Computed values

Within B3LYP-D4/C-PCM, the fourth intermediate in the aqueous cleavage of the Ge-O bond of Ge(OH)F2-OGe(OH)3 (a cluster model of GeO2) by HF2⁻ (3 further explicit waters, etchant at 1 mol/L, associative path; at this point: adduct) is found to have a Ge-O distance (bond to the leaving group) of 1.880 Å.

the reaction SiH3N(CH3)2* → N(CH3)2* + SiH3* on Si-terminated MnP-type RhSi(011) (axes b < a < c) precovered with 3.8 PF3 per nm² (surface cell area 1.58 nm²) was studied in RPBE//rev-vdW-DF2 (remark: the barrier may be far too high, as the path may not begin at the reactant's lowest pose; only an estimate, as no saddle converged), where its energy of the transition state relative to the gas-phase reactant equals 1.37 eV and its energy of the transition state less that on the clean surface, both relative to the gas equals 1.26 eV.